| formula | symmetry | system | theory | remark | result |
|---|---|---|---|---|---|
| amorphous ternary oxide containing gallium and zinc in a mole ratio of 1 to 1 | - | Zn atom (bonded to 4 O at 1.93 to 2.02 Å), defect-free, melt-quenched sample 1 | r2SCAN with semicore states | such values missed their lab check; a learned potential made the glass | quadrupole coupling C_Q of ⁶⁷Zn 15.6 MHz |
| SiOCH, modeled as methylated amorphous SiO2 with 2.8 Si-CH3 and 1.4 OH per nm² | - | reaction OH* + nPrCOOH → C4H7O2* + H2O (nPrCOOH = butanoic acid), 10 Pa gas pressure, 1.45 nm² cell | transition-state theory on rev-vdW-DF2//r2SCAN+rVV10 | this method missed its lab check on sticking probabilities; one patch of a glass that a learned potential made; the slab may have a lower form | log10 of the net rate per site in s⁻¹, ignoring competing reactions (150 °C) -0.7; log10 of the net rate per site in s⁻¹, ignoring competing reactions (250 °C) -0.9; log10 of the net rate per site in s⁻¹, ignoring competing reactions (350 °C) -1.0; log10 of the net rate per site in s⁻¹, ignoring competing reactions (450 °C) -1.1 |
| aniline adsorbed on bare amorphous InGaZnO4 | - | coverage 0.86 per nm², intact | HSE06-D3//r2SCAN+rVV10 | not checked against measurements; one small patch, and a learned potential made the glass | adsorption energy (negative if bound) -2.06 eV |
| CH3CH2CH2CH2(ads) → CH3CH2CHCH2(ads) + H(ads) on the Mo(110) surface | - | - | optB88-vdW//rev-vdW-DF2 | not checked against measurements | reaction energy (each species adsorbed separately) -0.50 eV |
| the reaction HI* + O* → OH* + I* on Ru(0001) precovered with 11.8 O per nm² | - | 1.02 nm² cell | optB88-vdW//rev-vdW-DF2 | the same calculation in rev-vdW-DF2 missed its lab check on clean surfaces' barriers | activation barrier from the separately adsorbed reactants 0.33 eV; reverse activation barrier from the separately adsorbed products 1.47 eV; energy of the transition state less that on the clean surface, both relative to the gas 1.72 eV |
| bare a-HfO2 | - | RuO4 adsorbed, supercell area of 1.19 nm² | rev-vdW-DF2//r2SCAN+rVV10 | this method missed its lab check on desorption; one patch of a glass that a learned potential made | molecular adsorption energy (negative if bound) -1.17 eV |
| nitrogen incorporated in place of oxygen in an amorphous In-Zn-O network (In-to-Zn ratio of 1 to 2) | - | on a host O site, original nearest neighbours Zn (1.96 Å), Zn (2.03 Å), In (2.06 Å) and In (2.46 Å) | HISS | a learned potential made the glass; not checked against measurements, and a related check on crystals missed; a single hole may be bound too weakly; one site in one model | transition level below conduction band (+1/0) 0.90 eV; transition level below conduction band (0/-1) 0.94 eV; transition level above valence band (+1/0) 1.94 eV; transition level above valence band (0/-1) 1.89 eV |
| Si | - | zinc–indium complex (Zn_Si–In_Si), charge 0, spin 1/2, about Cs symmetry, nucleus: Si with 3 Si at 2.33 to 2.37 Å and 1 Zn at 2.38 Å, with the most spin, mean of 2 alike | HSE06 | the cell is far too small for this state; the isotropic part lacks core polarization | principal ²⁹Si hyperfine value (smallest in size) -18.4 MHz; principal ²⁹Si hyperfine value (middle in size) -19.2 MHz; principal ²⁹Si hyperfine value (largest in size) -68.0 MHz |
| InGaZnO4 (R3m) with Zr on 6.25% of the In sites (7.7×10²⁰ cm⁻³) | - | crystal with Ga and Zn in separate layers, periodic array of neutral dopants, at the undoped r2SCAN lattice, no spin-orbit coupling | r2SCAN | the same calculation in HSE06 missed its lab check | rise of the absorption edge (undoped host with as many electrons in rigid bands) 1.005 eV; optical effective mass (undoped host with as many electrons in rigid bands) 0.391 m_e; unscreened plasma energy (undoped host with as many electrons in rigid bands) 1.64 eV |
| 4H-CSi | - | oxygen–chlorine complex (O_i–Cl_C), 4H polytype, charge +1, on the C site with 4 Si at 1.89 Å, atom: O with 2 Si at 1.64 Å, part of the defect | HSE06 ΔSCF on r2SCAN geometries | such values missed their lab check | core-level O 1s binding-energy shift (relative to O on C's site at charge +2) -3.30 eV |
| aqueous conversion of [Hg(C2H5NO2)(OH)]⁺ (distorted T-shaped, singlet, ligand bound by 1 amine N and 1 carboxyl O, protonated at carboxyl O) to [Hg(C2H5NO2)(OH)]⁺ (linear, singlet, ligand bound by 1 carboxyl O, protonated at amine N) | - | ligand, in any protonation state: glycinate | LC-ωPBE-D3(BJ)/SMD//B3LYP-D4 with no outer waters | not checked against measurements | standard Gibbs energy change at 25 °C 2.1 kJ/mol |
| polar orthorhombic Hf0.5Zr0.5O2 (space group 29) with a cation-site Ge fraction of 9.38% | - | fully relaxed, single Zr15Hf14Ge3O64 SQS | r2SCAN | not checked against measurements; uncertain, as one strain is very soft | Hill bulk modulus 171 GPa; Hill shear modulus 77 GPa |
| reaction Ni(dmap)* → Ni(CH3N(CH3)CH2C(CH3)O)* + H* on Ni/Si-terminated NiSi(111) | - | dmap: 1-dimethylamino-2-propoxide | rev-vdW-DF2 | this method puts whole depositions too far uphill | reaction energy (each species adsorbed separately) 0.36 eV |
| amorphous MoO3 with 4.1 OH per nm² (a model of molybdenum's native oxide) | - | reaction OH* + BuSH → SBu* + H2O (BuSH = butanethiol), 1.46 nm² cell | rev-vdW-DF2//r2SCAN+rVV10 | not checked against measurements; one patch of a glass that a learned potential made | reaction energy (from the separated reactants to the adsorbed products) -0.07 eV; reaction energy (from the separated reactants to the separated products) 1.05 eV; reaction energy (from the separated reactants to the separated products, with the surface annealed) 0.88 eV; desorption energy of the gaseous product 1.12 eV |
| RuF4⁻ formation by electron attachment to gas-phase RuOF4 with loss of a neutral oxygen atom | - | - | ωB97M-V//ωB97X-D3(BJ) | not checked against measurements; unsure, as CCSD(T) disagrees | thermochemical threshold energy at 0 K -1.37 eV |
| H/Si(111) surface, H-covered everywhere but the reaction site | - | reaction CH3* + H* → CH4(g) (recombinative desorption) at two neighbouring top atoms (Ge-CH3 and Ge-H), surface supercell of 1.15 nm² | transition-state theory on HSE06-D3(BJ)//r2SCAN+rVV10 | r2SCAN+rVV10 missed its lab check on barriers; a state with two lone dangling bonds may have a lower, spin-polarized form | log10 of the rate constant of crossing the barrier in s⁻¹ (400 °C) -6.2; log10 of the rate constant of crossing the barrier in s⁻¹ (600 °C) -1.7; log10 of the rate constant of crossing the barrier in s⁻¹ (800 °C) 1.1; log10 of the rate constant of crossing the barrier in s⁻¹ (1000 °C) 3.0 |
| Ga2O3 (amorphous) | - | O atom (bonded to 4 Ga; 2.51 Å from the defect) at an O vacancy holding one H (charge -1; as H on metal; the missing O was bonded to 3 Ga; nearest metals Ga at 1.7 Å, Ga at 1.9 Å, Ga at 2.3 Å, Ga at 3.4 Å and Ga at 3.6 Å) | r2SCAN | such values missed their lab check; a learned potential made the glass; metals trap two of the electrons, and in HSE06 such forms are almost never as stable as charge +1 | quadrupole coupling C_Q of ¹⁷O 4.98 MHz; field-gradient asymmetry η 0.28 |
| amorphous ternary oxide containing indium and zinc in a mole ratio of 1 to 1 | - | Zn atom (bonded to 4 O; 3.16 Å from the defect) at interstitial H (charge -1; as a hydroxyl; nearest metals Zn at 2.5 Å, Zn at 2.6 Å, Zn at 2.7 Å, In at 2.8 Å and Zn at 3.0 Å) | r2SCAN | not checked against measurements; a learned potential made the glass; it may ionize in a larger cell; metals trap two of the electrons, and in HSE06 such forms are almost never as stable as charge +1; includes a lasting rearrangement of the glass; without the cell's charged background, about 0.2 eV higher per unit of positive charge; with the core hole its sign may differ | initial-state Zn 1s binding-energy shift (relative to its element's mean in the defect-free film) -0.18 eV; initial-state Zn 1s binding-energy shift (relative to the same atom without the defect) -0.19 eV |
| amorphous In2O3 | - | In atom (bonded to 6 O at 2.06 to 2.61 Å), defect-free, quenched sample 4 | r2SCAN with semicore states | such values missed their lab check, which had only other elements; a learned potential made the glass | quadrupole coupling C_Q of ¹¹⁵In 199 MHz |
| CH2NH* → CH2N* + H* on the Si-terminated CoSi2(111) surface | - | - | r2SCAN+rVV10//rev-vdW-DF2 | the same calculation in rev-vdW-DF2 missed its lab check | activation barrier from the adsorbed reactant 1.40 eV; energy of the transition state relative to the gas-phase reactant -0.50 eV |
| hexagonal La2O3 | P-3m1 | oxygen–silicon complex (O_i–Si_La), lowest-energy structure taken separately for each charge | HSE06 | the supercell may bias an open shell's anisotropy; not checked against measurements | change in formation energy at a hydrostatic volume change of -1.5% (charge +2, Fermi level at the valence band top) 111 meV; change in formation energy at a hydrostatic volume change of +1.5% (charge +2, Fermi level at the valence band top) -127 meV; change in formation energy at -2% biaxial strain in the (001) plane (charge +2, Fermi level at the valence band top) -385 meV; change in formation energy at +2% biaxial strain in the (001) plane (charge +2, Fermi level at the valence band top) 341 meV; change in formation energy at -1% strain under uniaxial stress along [100] in the most favourable orientation (charge +2, Fermi level at the valence band top) -2 meV; change in formation energy at +1% strain under uniaxial stress along [100] in the most favourable orientation (charge +2, Fermi level at the valence band top) -9 meV |
| an O vacancy near the interface of amorphous Al2O3 on amorphous In3GaZn2O8 | - | 2.4 Å into the amorphous In3GaZn2O8 from interface 2, total charge 0, reaction: the O vacancy + H2 → 2 H on its cations | r2SCAN | one path at one site in one model; not checked against measurements | energy of the initial state relative to the neutral site alone and H2 in the gas 0.58 eV; energy of the transition state relative to the neutral site alone and H2 in the gas 1.95 eV; energy of the final state relative to the neutral site alone and H2 in the gas 1.04 eV |
| COOH(ads) → COH(ads) + O(ads) on the Rh(111) surface | - | - | RPBE//rev-vdW-DF2 | not checked against measurements | reaction energy (each species adsorbed separately) 0.09 eV |
| the reaction CH3C* → CH3* + C* on Si-terminated Mo3Si(110) | - | - | r2SCAN+rVV10//rev-vdW-DF2 | the same calculation in rev-vdW-DF2 missed its lab check | activation barrier from the adsorbed reactant 1.89 eV |
| interfacial Mn in the coincidence cell of Cu(111) on Ta-terminated trigonal Ta2N(0001) | - | one solute atom per 0.72 nm², with Ta2N strained -1.2% and -1.2% to fit a 13:9 surface-cell match at 13.9° rotation | r2SCAN | not checked against measurements; an idealized interface, with no sites tried inside the Ta2N; the conductor would break within itself first | free-surface segregation energy from a substitutional site in bulk Cu (negative if bound) (solute on the Ta2N fracture surface) 0.12 eV |
| bare TiN(100) surface | - | reaction [C5H4N]* + MoO2Cl2 → Cl* + [C5H4N]MoO2Cl* at a full inhibitor layer of pyridine (bound by pyridine → C5H4N* + ½ H2; 4.5 per nm²), less one molecule per cell,, supercell area of 1.78 nm² | r2SCAN+rVV10 | not checked against measurements; in the adsorbed product the ligand only bridges to the surface | reaction energy (from the separated reactants to the adsorbed products) -1.12 eV |
| an extra Ga atom in organosilicate glass (SiCOH) with one methyl group to three Si | - | charge 0, mean over cells' lowest sites | HSE06 on r2SCAN geometries | not checked against measurements; the glass is a bond-switching model | solution energy (against a free Ga atom) -0.11 eV |
| gaseous tantalum pentachloride (TaCl5) | - | Cl atom (bonded to Ta; Cl-Ta 2.27 Å; one of 3 alike), free molecule | PBEsol ΔSCF on r2SCAN+rVV10 geometries | its lab check passed, but lacked some of these elements | core-level Cl 2p3/2 binding energy (from the vacuum level, calibrated to one measured line) 206.23 eV; core-level Cl 2p3/2 binding-energy shift (relative to Cl bonded to H in gaseous HCl) -1.16 eV |
| beta-N4Si3 | - | iron dopant on a silicon site (Fe_Si), charge state -2, 4 unpaired electrons | r2SCAN | - | on-site force constant of Fe (softest direction) 9.7 eV/Å²; on-site force constant of Fe (intermediate direction) 16.3 eV/Å²; on-site force constant of Fe (stiffest direction) 19.1 eV/Å² |
| copper adatom on iridium (111) | - | - | r2SCAN+rVV10 | - | distance to the nearest Ir atom (at its lowest site) 2.49 Å; height above the clean surface's outermost atom (at its lowest site) 1.93 Å; Bader charge (at its lowest site) 0.30 e; magnitude of its Hirshfeld spin moment (at its lowest site) 0.00 μB; energy in the hcp hollow less that in the fcc hollow 0.031 eV |
| amorphous 1:1:4 indium-gallium-zinc oxide | - | O atom (bonded to 1 In, 1 Ga and 2 Zn; to 1 In, 1 Ga and 1 Zn without the defect; 2.77 Å from the defect) at an O vacancy holding two H (charge +2; as one H on metal and a hydroxyl; the missing O was bonded to 1 In and 3 Zn; nearest metals Zn at 1.9 Å, Zn at 2.0 Å, Zn at 2.4 Å, In at 2.6 Å and Ga at 3.1 Å) | HSE06 on r2SCAN geometries | such values missed their lab check; a learned potential made the glass | quadrupole coupling C_Q of ¹⁷O -2.79 MHz |
| gas-phase DEA channel CF3CH2CF3 + e⁻ → CF3CH2 + CF3⁻ | - | parent molecule: 1,1,1,3,3,3-hexafluoropropane | CCSD(T)//ωB97X-D3(BJ) | not checked against measurements | thermochemical threshold energy at 0 K 2.45 eV |